Calculated properties

Crystal; Symmetry; Case; Functional; Remark; Surface energy σ [J/m2]
AuHf4S8; F-43m, No. 216; (001) facet, slab thickness = 5.2 Å; HSE06 hybrid DFT; doubtful: it includes the strain energy of another functional's geometry; 0.49
LaRuNAs; P4/nmm; (100) surface, 8.1 Å film; r²SCAN+SOC; doubtful: it includes the strain energy of another functional's geometry; 1.33
Ni4Co; R-3m, No. 166; (10-11) facet, slab thickness = 4.2 Å; r2SCAN meta-GGA; -; 2.55
AlAg2; C2/c, No. 15; (100) facet, slab thickness = 10.6 Å; PET-MAD-S 1.6 (machine-learned potential); -; 1.12